{"compound": "Hg2MgZn3S6", "space_group": "Cm", "method": "DFT-LDA", "remark": "doubtful: it includes the strain energy of another functional's geometry", "energy of mixing from HgZn2S3 and HgMg2S3 in the R3m structure [meV/atom]": 7.653}